Calculated properties

At the diffusion Monte Carlo on cohesion (with LDA's fixed nodes, against r2SCAN) level, Li2 Si1 Sr1 Te4 (space group I-42m, #121) shows a correction by diffusion Monte Carlo to the cohesive energy of 0.12 eV per atom.